DFT results

## amorphous arsenic-antimony-selenium-sulfur (27 at.% As, 5 at.% Sb, 35.4 at.% Se and 32.6 at.% S)
a learned potential results
density: 3.724 g/cm³
number density: 34.657 atoms/nm³
mean coordination: 2.346

## amorphous Si41.4O10N48.6
r2SCAN+rVV10 results
remark: a learned potential made the glass
density: 2.96 g/cm³

## amorphous Zr77Nb23 oxide
r2SCAN+rVV10 results
remark: a learned potential made the glass
density: 5.281 g/cm³
Young's modulus: 120.086 GPa
mean coordination of the cations: 6.362
mean bond length: 2.100 Å
formation energy: -3.451 eV/atom

## amorphous Sn-Zn-Ge-O (cation ratio Sn:Zn:Ge = 64:25:11)
r2SCAN+rVV10 results
remark: a learned potential made the glass
density: 6.23 g/cm³

## amorphous La-Al-Ta-O (cation ratio La:Al:Ta = 55:40:5)
r2SCAN+rVV10 results
remark: a learned potential made the glass
density: 5.368 g/cm³
Young's modulus: 90.186 GPa
mean coordination of the cations: 5.746
mean bond length: 2.261 Å
formation energy: -3.526 eV/atom

## amorphous IZO (In:Zn = 65:35)
r2SCAN+rVV10 results
remark: a learned potential made the glass
density: 6.55 g/cm³

## amorphous P-doped SiO2 (18 cation % P)
r2SCAN+rVV10 results
remark: a learned potential made the glass
density: 2.310 g/cm³
Young's modulus: 62.289 GPa
mean coordination of the cations: 4.025
mean bond length: 1.609 Å
formation energy: -2.811 eV/atom

## amorphous IGTO (In:Ga:Sn = 48:36:16)
r2SCAN+rVV10 results
remark: a learned potential made the glass
density: 6.30 g/cm³

## amorphous Ti-Hf-Lu-O (cation ratio Ti:Hf:Lu = 62:24:14)
r2SCAN+rVV10 results
remark: a learned potential made the glass
density: 6.26 g/cm³

## amorphous gallium-germanium-selenium (15 at.% Ga, 30 at.% Ge and 55 at.% Se)
r2SCAN+rVV10 results
remark: a learned potential made the glass
density: 4.67 g/cm³

## amorphous Sn-Zn-In-Zr-O (cation ratio Sn:Zn:In:Zr = 60:22:12:6)
r2SCAN+rVV10 results
remark: a learned potential made the glass
density: 6.389 g/cm³
Young's modulus: 127.846 GPa
mean coordination of the cations: 5.606
mean bond length: 2.072 Å
formation energy: -1.856 eV/atom

## amorphous germanium-antimony-selenium (16 at.% Ge, 16 at.% Sb and 68 at.% Se)
r2SCAN+rVV10 results
remark: a learned potential made the glass
density: 4.56 g/cm³

## amorphous Ge44Sb14Te31Se11
r2SCAN+rVV10 results
remark: a learned potential made the glass
density: 5.47 g/cm³

## amorphous Si26.4Al14.8O26.5N32.3
r2SCAN+rVV10 results
remark: a learned potential made the glass
density: 2.97 g/cm³

## amorphous germanium-antimony-sulfur (18 at.% Ge, 22 at.% Sb and 60 at.% S)
a learned potential results
density: 3.479 g/cm³
number density: 35.453 atoms/nm³
mean coordination: 2.624

## amorphous Hf-Ba-Zr-O (cation ratio Hf:Ba:Zr = 38:37:25)
r2SCAN+rVV10 results
remark: a learned potential made the glass
density: 6.60 g/cm³

## amorphous tungsten-yttrium (53 at.% W and 47 at.% Y)
r2SCAN meta-GGA results
remark: a learned potential made the glass; the alloy has partly unmixed
density: 9.76 g/cm³

## amorphous (Si0.9Zr0.1)O2
r2SCAN+rVV10 results
remark: a learned potential made the glass; the cells have voids
density: 2.49 g/cm³

## amorphous Ge33Te35Se32
r2SCAN+rVV10 results
remark: a learned potential made the glass
density: 4.90 g/cm³

## amorphous germanium-selenium-sulfur (42 at.% Ge, 30 at.% Se and 28 at.% S)
r2SCAN+rVV10 results
remark: a learned potential made the glass
density: 3.94 g/cm³

## amorphous Si61Ti25Al8Zr6 oxide
r2SCAN+rVV10 results
remark: a learned potential made the glass
density: 2.823 g/cm³
Young's modulus: 74.724 GPa
mean coordination of the cations: 4.310
mean bond length: 1.727 Å
formation energy: -3.080 eV/atom

## amorphous iron-cobalt-boron (44 at.% Fe, 24 at.% Co and 32 at.% B)
r2SCAN meta-GGA results
remark: a learned potential made the glass
density: 7.43 g/cm³

## amorphous germanium-antimony-tellurium (17 at.% Ge, 18 at.% Sb and 65 at.% Te)
r2SCAN+rVV10 results
remark: a learned potential made the glass
density: 5.691 g/cm³
Young's modulus: 22.122 GPa
mean coordination: 2.683
mean bond length: 2.806 Å
formation energy: 0.036 eV/atom

## amorphous Sb33As29S38
r2SCAN+rVV10 results
remark: a learned potential made the glass
density: 4.445 g/cm³
Young's modulus: 21.932 GPa
mean coordination: 2.673
mean bond length: 2.531 Å
formation energy: -0.060 eV/atom

## amorphous iron-cobalt-boron-carbon (50 at.% Fe, 31 at.% Co, 13 at.% B and 6 at.% C)
r2SCAN meta-GGA results
remark: a learned potential made the glass
density: 7.74 g/cm³

## amorphous Ta-Ti-O (cation ratio Ta:Ti = 52:48)
r2SCAN+rVV10 results
remark: a learned potential made the glass
density: 6.15 g/cm³

## amorphous Al-Si-Sr-O (cation ratio Al:Si:Sr = 46:32:22)
a learned potential results
density: 3.037 g/cm³
number density: 71.212 atoms/nm³
mean coordination of the cations: 4.740

## amorphous Sn-W-In-O (cation ratio Sn:W:In = 73:19:8)
r2SCAN+rVV10 results
remark: a learned potential made the glass
density: 6.374 g/cm³
Young's modulus: 90.600 GPa
mean coordination of the cations: 5.622
mean bond length: 2.029 Å
formation energy: -1.821 eV/atom

## amorphous germanium-arsenic-antimony-tellurium (29 at.% Ge, 22 at.% As, 19 at.% Sb and 30 at.% Te)
r2SCAN+rVV10 results
remark: a learned potential made the glass
density: 5.54 g/cm³

## amorphous Si-La-Y-Al-O (cation ratio Si:La:Y:Al = 45:32:12:11)
a learned potential results
density: 4.172 g/cm³
number density: 69.628 atoms/nm³
mean coordination of the cations: 5.362

## amorphous cobalt-tungsten-boron (66 at.% Co, 6 at.% W and 28 at.% B)
r2SCAN meta-GGA results
remark: a learned potential made the glass
density: 9.21 g/cm³

## amorphous Sn-In-Ga-Si-O (cation ratio Sn:In:Ga:Si = 35:26:24:15)
r2SCAN+rVV10 results
remark: a learned potential made the glass
density: 5.73 g/cm³